Calculated properties

DFT-PBEsol gives AgZn2InS4 (space group I-42m) (remark: doubtful) a mean clamped-ion dielectric constant of 7.111 and an orientationally averaged refractive index in the long-wavelength limit of 2.667.

HLE16 predicts that ZnTe (space group F-43m) (shear strain of +1.5% between the [001] and [110] directions) has a mean clamped-ion dielectric constant of 6.375 and an orientationally averaged refractive index in the long-wavelength limit of 2.525. In experiments on unstrained ZnTe (F-43m), the refractive index is 2.98 (at 632 nm). In experiments on unstrained ZnTe (sphalerite, F-43m), the electronic permittivity is 7.28.